{"compound": "[MoO3(C6H5O3)(OH)]²⁻ dissolved in water", "system": "distorted octahedral, singlet, ligand bound by 1 carbonyl O and 1 phenolic O; ligand, in any protonation state: maltolate", "method": "ωB97M-V/SMD//B3LYP-D4 with no outer waters", "intrinsic atomic orbital charge on Mo [e]": 1.80, "intrinsic atomic orbital charge on the maltolate ligand [e]": -0.62, "intrinsic atomic orbital charge on the hydroxide ligand [e]": -0.65, "mean intrinsic atomic orbital charge per oxo ligand [e]": -0.84, "intrinsic atomic orbital charge on the most positive H [e]": 0.364}
{"compound": "In-Zn-O in the amorphous phase (In:Zn at. ratio 1:1)", "system": "In atom (bonded to 5 O; 2.58 Å from the defect) at interstitial H (charge +1; as a hydroxyl; nearest metals In at 2.6 Å, In at 2.7 Å, In at 2.7 Å, In at 2.8 Å and In at 2.9 Å)", "method": "DFT (r2SCAN)", "remark": "such values missed their lab check, which had only other elements; a learned potential made the glass", "quadrupole coupling C_Q of ¹¹⁵In [MHz]": -119, "field-gradient asymmetry η": 0.64}